- Ta-terminated (0001) face of θ-TaN, ordered monolayer of the thiol C8H18S (R-SH → RS* + ½ H2, R = octyl), surface density 4.48 molecules per nm², 1 in each cell: BEEF-vdW on rev-vdW-DF2 geometries (remark: this kind of calculation missed its lab check; such changes were mostly too negative) work function difference (coated minus uncoated) -1.88 eV